Simulation summary

With r²SCAN+rVV10, we obtain for the band of the antisymmetric deformation of CH3 bonded to Si (4 modes per cell) at the reacting site after the step N-H* + SiMe3Cl → N-SiMe2Cl* + CH4 on (0001) surface of β-Si3N4 bearing 6.0 NH2 and 6.0 NH per square nanometer (in-plane cell area of 1.5 nm²) (remark: not checked against measurements; the product may have lower forms) an infrared intensity (per cell, field normal to the surface) of 6.7 km/mol.

With DFT-PBEsol, we obtain for the band of the scissor of CH2 bonded to C and N (mixed with the antisymmetric deformation of CH3 bonded to C; one mode per cell) at the reacting site after the step Si-H* + Hf(NEtMe)4 → Si-NEtMe* + HfH(NEtMe)3 on H/Si(100)-(2×1) at 1 ML coverage (one H on each dimerized Si) (in-plane cell area of 1.2 nm²) (remark: not checked against measurements; the product may have lower forms) an infrared intensity (per cell, field normal to the surface) of 0.4 km/mol.

With DFT-PBEsol, we obtain for the band of the antisymmetric Si-O stretch of O bonded to two Si (one mode per cell) at the reacting site before the step O-SiH2I* + H2O → O-SiH2(OH)* + HI (earlier: SiH2I2 binds at O-H and loses I as HI) on hydroxylated α-cristobalite SiO2(101) (single silanols, 4.9 OH/nm²) (in-plane cell area of 1.6 nm²) (remark: not checked against measurements; rough, from few k-points) an infrared intensity (per cell, summed over both in-plane directions) of 150 km/mol.